First-principles data

Compound; Space group; System; Method; Result
rhombohedral Ca3ZnO; No. 166; aluminum-for-zinc substitution (Al_Zn), 1 of 7 replaced; r²SCAN; "a-axis lattice constant 6.797 Å; lattice parameter c 8.326 Å; average bond length at the dopant site (12 nearest neighbors) 3.388 Å; change in average atomic volume 0.201 %"
tetragonal Ge2Si5; No. 119; tin-for-germanium substitution (Sn_Ge) (site 2 of 2), x_Sn = 12.5%; HSE06; "a-axis lattice constant 3.913 Å; lattice parameter c 38.75 Å; average bond length at the dopant site (4 nearest neighbors) 2.547 Å; change in average atomic volume 1.671 %"
In7NP3As3; Imm2; Si substituting for In (site 7 of 7), 1 in 14; r²SCAN; "a-axis lattice constant 4.117 Å; lattice constant b 4.132 Å; lattice parameter c 40.61 Å; average bond length at the dopant site (4 nearest neighbors) 2.297 Å; change in average atomic volume -1.656 %"
MnCo2Ge; Fm-3m; In substituting for Ge, 1 in 8; r²SCAN; "a-axis lattice constant 5.717 Å; average bond length at the dopant site (8 nearest neighbors) 2.560 Å; change in average atomic volume 1.690 %"
Sc2NiAl8; P4/mmm; Lu substituting for Sc, 1 in 8; r²SCAN; "a-axis lattice constant 4.118 Å; lattice parameter c 10.71 Å; average bond length at the dopant site (12 nearest neighbors) 2.914 Å; change in average atomic volume 0.519 %"
trigonal Cr2Nb2C3Si; No. 156; tin-for-silicon substitution (Sn_Si) (12-fold site), x_Sn = 16.7%; r²SCAN; "a-axis lattice constant 3.089 Å; lattice parameter c 22.47 Å; average bond length at the dopant site (12 nearest neighbors) 2.964 Å; change in average atomic volume 1.357 %"
BiSbAs2; R3m; S substituting for As (next to 3 Sb), 1 in 14; r2SCAN+D3(BJ); "a-axis lattice constant 4.021 Å; lattice parameter c 23.80 Å; average bond length at the dopant site (3 nearest neighbors) 2.692 Å; change in average atomic volume -1.110 %"
hexagonal Pt2Sn3; No. 194; copper-for-platinum substitution (Cu_Pt), x_Cu = 8.33%; r²SCAN; "a-axis lattice constant 4.372 Å; lattice parameter c 13.00 Å; average bond length at the dopant site (8 nearest neighbors) 2.760 Å; change in average atomic volume -0.318 %"